## P42/mnm MgF2(110)/F-43m NbFeSb(110) interface
r2SCAN+rVV10 with HSE06 band edges results
valence offset (film less substrate): -6.29 eV
conduction offset (film less substrate): 2.09 eV

## F-43m BAs(110)/Pna21 BiInO3(010) interface
r2SCAN+rVV10 with HSE06 band edges results
valence offset (film less substrate): 2.15 eV

## I-43d Bi4Ge3O12(110)/Pm-3m LaAlO3(110) interface
r2SCAN+rVV10 with HSE06 band edges results
valence offset (film less substrate): -0.67 eV

## I41/a NbO2(100)/Pm-3m Na3OCl(110) interface
r2SCAN+rVV10 with HSE06 band edges results
valence offset (film less substrate): 1.62 eV
conduction offset (film less substrate): -0.52 eV

## P-4m2 InGaP2(112) [zincblende (110)]/P-4m2 AlInP2(112) [zincblende (110)] interface, lattice match 2
HSE06 results
remark: not checked against measurements
valence offset (film less substrate): 0.25 eV
conduction offset (film less substrate): -0.14 eV

## F-43m BeTe(110) on F-43m SiGe(110), fit 2
r2SCAN+rVV10 with HSE06 band edges results
remark: this method missed its lab check
valence offset (film less substrate): -0.72 eV
conduction offset (film less substrate): 0.65 eV

## R3m MoS2(0001)/Pm-3m PbTiO3(100) interface
r2SCAN+rVV10 with HSE06 band edges results
valence offset (film less substrate): 0.30 eV
conduction offset (film less substrate): -0.99 eV

## I-42d CdGeAs2(110) on F-43m AlAs(110)
HSE06 results
remark: not checked against measurements
valence offset (film less substrate): 0.57 eV
conduction offset (film less substrate): -0.95 eV

## F-43m CdTe(100)/I-42d ZnSnSb2(100) interface, lattice match 3
HSE06 results
remark: not checked against measurements
valence offset (film less substrate): -1.16 eV
conduction offset (film less substrate): -0.22 eV

## Fm-3m MgO(100)/I-42d CdSiAs2(101) interface
r2SCAN+rVV10 with HSE06 band edges results
valence offset (film less substrate): -2.07 eV
conduction offset (film less substrate): 3.17 eV

## F-43m BeTe(110) on F-43m CdS(110)
HSE06 results
valence offset (film less substrate): 1.35 eV

## P2/c GdTaO4(001)/F-43m BeSe(110) interface
r2SCAN+rVV10 with HSE06 band edges results
remark: 4f levels left out
valence offset (film less substrate): -3.83 eV
conduction offset (film less substrate): -1.56 eV

## P-4m2 Ga2AsP(100) [zincblende (110)]/Fm-3m K2SiF6(110) interface
r2SCAN+rVV10 with HSE06 band edges results
valence offset (film less substrate): 6.00 eV
conduction offset (film less substrate): -2.44 eV

## P42/mnm GeO2(110)/Pnma LaLuO3(001) interface
r2SCAN+rVV10 with HSE06 band edges results
valence offset (film less substrate): -0.77 eV
conduction offset (film less substrate): -3.58 eV

## I-42d CuGaSe2(110)/P-4m2 AlGaAs2(112) [zincblende (110)] interface, lattice match 2
r2SCAN+rVV10 with dielectric-dependent hybrid r2SCAN band edges results
remark: not checked against measurements
valence offset (film less substrate): 0.09 eV
conduction offset (film less substrate): -0.45 eV

## P42/nmc ZrO2(001)/Pm-3m RbAu(100) interface
r2SCAN+rVV10 with HSE06 band edges results
valence offset (film less substrate): -3.35 eV
conduction offset (film less substrate): 2.16 eV